First-principles data

Si3P4 (space group P6_3/m), under 1.5 GPa pressure by PBE0 => computed bandgap 1.31 eV